DFT results

rhombohedral Zn2(BO3)Cl (R-3c) was studied in r²SCAN shifted to the HSE06 gap, where its direct-transition absorption onset at α = 1 × 10⁴ cm⁻¹ equals 5.63 eV, its calculated E_onset − Eg equals 0.19 eV, its direct-transition absorption onset at α = 10 × 10⁴ cm⁻¹ equals 6.45 eV, its optical absorption coefficient for vertical transitions at a wavelength of 589 nm equals 0.00 per μm and its ideal solar cell efficiency for a 0.5 μm thick absorber with direct absorption only equals 0.0 %.
Fe2Ni9Ir (P4/mmm) was studied in r2SCAN, where its site-resolved magnetic moment (Fe) equals 3.19 Bohr magnetons and its site-resolved magnetic moment (Ir) equals 0.82 Bohr magnetons.
Y2HfIr4Si3 (P-4m2) was studied in r2SCAN, where its absorption cross section per particle volume (C_abs/V) for a small sphere immersed in water, 400 to 700 nm equals 12 μm²/μm³ and its absorption cross section per particle volume (C_abs/V) for a small sphere immersed in water, 700 to 1350 nm equals 6.1 μm²/μm³.
triclinic C16H11ClN2OS2 (P-1) was studied in r²SCAN+rVV10, where its ⟨q_Bader⟩(C) equals 0.09 e, its ⟨q_Bader⟩(H) equals 0.08 e, its ⟨q_Bader⟩(O) equals -1.17 e, its ⟨q_Bader⟩(N) equals -0.69 e, its ⟨q_Bader⟩(S) equals 0.28 e and its ⟨q_Bader⟩(Cl) equals -0.27 e.
monoclinic La3CoNi intermetallic (C2/m) was studied in r2SCAN, where its La 5d electron count per atom (filled states) equals 2.4, its mean energy of the filled lanthanum 5d states measured from the Fermi level equals -1.63 eV, its La 4f electron count per atom (filled states) equals 0.2, its mean energy of the filled lanthanum 4f states measured from the Fermi level equals -1.32 eV, its Co 3d electron count per atom (filled states) equals 7.9 and its mean energy of the filled cobalt 3d states measured from the Fermi level equals -1.44 eV.
Co2PtSb6 (P-31m) was studied in r2SCAN, where its Sb quadrupolar coupling constant CQ (absolute value) equals 300 MHz and its maximum antimony nuclear quadrupole resonance (NQR) frequency equals 86.1 MHz.
Within r2SCAN, ScMgAuZn (F-43m) is found to have a wavelength of the dip in reflectivity of 470 nm and a reflectance at the local minimum of the reflection spectrum of 32 %.
tetragonal Sc5ZrNi4 intermetallic (P4/mmm) was studied in r2SCAN, where its cell volume per atom equals 17.2 Å³/atom.
Th3P4-type Ce3S4 was studied in r2SCAN, where its main component Vzz of the EFG tensor at S equals 1.26 ×10²¹ V/m², its asymmetry parameter η of the S EFG tensor equals 0.22, its S quadrupolar coupling constant CQ (absolute value) equals 2.11 MHz and its maximum sulfur nuclear quadrupole resonance (NQR) frequency equals 1.06 MHz.
MgGe(PO4)2 (C2/m) was studied in r2SCAN, where its compression modulus equals 101 GPa.
monoclinic KTlPbSe2 (potassium thallium lead selenide) (C2/m) was studied in r²SCAN+rVV10, where its electron effective mass at 7° from [10−1] equals 0.22 m₀, its me* (28° from c*) equals 0.73 m₀ and its me* along b equals 1.1 m₀.
Within r2SCAN, tetragonal Y2MgGa intermetallic (P4/mmm) is found to have an imaginary part of the interband dielectric function at 0.5 eV of 37, an imaginary part of the interband dielectric function at 0.75 eV of 22, an imaginary part of the interband dielectric function at 1 eV of 33, an imaginary part of the interband dielectric function at 1.25 eV of 41, an imaginary part of the interband dielectric function at 1.5 eV of 31 and an imaginary part of the interband dielectric function at 2 eV of 18.
Within r²SCAN+rVV10, C2H9N4O4PS (P-1) is found to have an O 2p electron count per atom (filled states) of 5.0, a normalized first moment of the occupied O 2p projected density of states about the VBM of -3.93 eV, a N 2p electron count per atom (filled states) of 3.8, a normalized first moment of the occupied N 2p projected density of states about the VBM of -5.65 eV, a S 3p electron count per atom (filled states) of 4.4 and a normalized first moment of the occupied S 3p projected density of states about the VBM of -1.13 eV.
Within HSE06, orthorhombic Rb3Y2(BO3)3 (Pna21) is found to have a calculated minimum direct band gap of 6.01 eV and a calculated fundamental gap including spin–orbit effects of 5.96 eV.
Within r2SCAN, Zr5Ru4Ga (P4/mmm) is found to have a Re εr at 633 nm wavelength of 4.6 and an imaginary permittivity ε″ at 633 nm of 27.
Within r²SCAN shifted to the HSE06 gap, BaEuAg2Te2F2 (P4mm) is found to have an ordinary refractive index at 589 nm of 2.51 and an index of refraction along c at a wavelength of 589 nm of 2.48.